Li5Mg2Ag5 (C2/m, monoclinic)
functional: r²SCAN
V/N: 16.8 Å3/atom